Computed values

- Al3As2Sb (Imm2): PBE0 theoretical direct band gap 2.494 eV